DFT results

crystal, case, functional, remark, "adatom binding energy E_b, free-atom reference (positive = bound) [eV]"
Bi adatom on bare MgO(100), unreacted with the surface, r²SCAN+rVV10, this method missed its lab check, 0.41
single W adatom on bare hexagonal La2O3(0001), unreacted with the surface, DFT (PBEsol), the same calculation in r2SCAN+rVV10 missed its lab check, 3.19
individual molybdenum adatom on the surface of monolayer 1T-SnS2, unreacted with the surface, rev-vdW-DF2, the same calculation in r2SCAN+rVV10 missed its lab check, 5.65
Al adatom on bare RuO2(110), unreacted with the surface, DFT (PBEsol), the same calculation in r2SCAN+rVV10 missed its lab check; the slab's magnetism may be an artefact, 4.56
single Bi adatom on bare C54-TiSi2(001), including any reaction with the surface, r²SCAN+rVV10, "this method missed its lab check; it reacts with the surface, and a lower structure may well be missing; the thin slab distorts; the surface is metastable, as it has a lower form", 3.66
single In adatom on a MoSe2 monolayer, unreacted with the surface, r²SCAN+rVV10, this method missed its lab check, 1.22
single Zn atom adsorbed on Cu(100), unreacted with the surface, r²SCAN+rVV10, this method missed its lab check, 1.72
single Sn adatom on a WS2 monolayer, unreacted with the surface, DFT (PBEsol), the same calculation in r2SCAN+rVV10 missed its lab check; the program warned about an electronic state, 1.02
single Sb atom adsorbed on Ir(111), unreacted with the surface, r²SCAN+rVV10, this method missed its lab check, 4.82
single Ir atom adsorbed on Al(111), including any reaction with the surface, RPBE, "the same calculation in r2SCAN+rVV10 missed its lab check; it reacts with the surface, and a lower structure may well be missing", 7.74
"Re single adatom on hydroxylated α-Al2O3 (0001), bridging OH density 15.3 nm⁻²", unreacted with the surface, DFT (PBEsol), the same calculation in r2SCAN+rVV10 missed its lab check, 0.67
single Mn adatom on α-cristobalite SiO2(101) with 2.4 OSiMe3 and 2.4 OH per nm², unreacted with the surface, r²SCAN+rVV10, this method missed its lab check; an atom lies within the surface, 0.34